Simulation summary

Crystal, Symmetry, Case, Method, Remark, Result, measured
K2NaLiSSe, No. 25, "biaxial ε∥ = -1%, (100) plane", vdW-DF-C09, -, cell volume per atom 24.5 Å³/atom, -
D022 VPt3, -, -, SCAN+rVV10, -, electronic density of states near the Fermi level (within about 0.2 eV) 0.759 states/eV per atom; Fermi-surface average of vF 4.005 10⁵ m/s; near-EF spin polarization 31.69 %; largest single-site spin moment (m_max) 1.105 Bohr magnetons, "VPt3 (phase not stated): ordered moment = 1 μB (for V, 1.7 K, atomically ordered)"
Co4AlIn2Ge, No. 47, -, PET-OMat-S (machine-learned potential), -, E_f -0.02 eV per atom, -
sodium tetraiodoaluminate, No. 82, fixed CuAlI4 cell, r²SCAN, -, "lowest optical-branch frequency at the BZ center (negative for an imaginary mode) 30.28 cm-1; mean electronic dielectric constant ε∞ 3.486; n_avg (long-wavelength limit, mean over directions) 1.867; refractive index difference ne − no -0.003", -
Ti2InAl, No. 119, -, GGA-PBEsol, -, bulk modulus B0 112 GPa, -
V4CrMo5, No. 38, -, r²SCAN+rVV10, -, cell volume per atom 14.1 Å³/atom, -
In4AlP4Sb, No. 44, +0.75% uniaxial deformation along [010], r²SCAN+rVV10, -, cell volume per atom 26.0 Å³/atom, -
InGa3AlP5, No. 44, -, r²SCAN+D4, -, E_f -0.52 eV per atom, -
BiTeS2, No. 5, -, PET-OMat-S+D3(BJ) (machine-learned potential), -, arithmetic mean of the Voigt and Reuss shear moduli 9.52 GPa; E_Hill 24.70 GPa; Hill-averaged Poisson ratio 0.296, -
Ag3SiF7, No. 8, "biaxial ε∥ = +4.5%, (100) plane", GGA-PBEsol, without LO-TO splitting, highest-frequency Γ mode without LO–TO splitting 702 cm-1, -
K2ThPbSeS3, No. 6, -, PET-OMat-S (machine-learned potential), -, bulk modulus B0 34 GPa, -
NaMg3ZnPAs2, No. 25, -, DFT-LDA, -, cell volume per atom 21.3 Å³/atom, -